Calculated properties

Within r2SCAN+SOC, the BaCa2Mg (110) surface (space group P4/mmm, tetragonal) (11.1 Å thick film) is found to have a surface energy γ of 0.4 J/m2. the HfZrSbAs (11-20) surface (space group P-6m2, hexagonal) (7.7 Å thick film) was studied in HSE06 hybrid DFT (remark: doubtful: it includes the strain energy of another functional's geometry), where its surface energy γ equals 1.5 J/m2.